First-principles data

When the etch step (*Ge)2(*GeBr)GeBr + H2O(g) → (*Ge)2GeBr(OH) + *GeHBr (H2O breaking the Ge-Ge dimer bond) on (2×1) Ge(100) with one bromine atom chemisorbed on each atom of the surface dimers (computational cell spanning 1.28 nm² in the surface plane) is calculated with r2SCAN+rVV10, the Ge-O distance at the transition state (a bond that the reaction forms) is 1.88 Å, the Ge-H distance at the transition state (a bond that the reaction forms) is 1.75 Å, the O-H distance at the transition state (a bond that the reaction breaks) is 1.24 Å, the Ge-Ge distance at the transition state (a bond that the reaction breaks) is 3.68 Å and the lower bound on the transition state's imaginary frequency is 713 cm-1.